Calculated properties

amorphous Ga57Sn43 oxide
functional: r2SCAN with HSE06's shift
remark: a learned potential made the glass
refractive index at 633 nm: 1.981

amorphous Co52Fe34Ta14
functional: r2SCAN
remark: a learned potential made the glass
density: 10.189 g/cm³
mean coordination: 12.645
mean bond length: 2.599 Å
formation energy: 0.060 eV/atom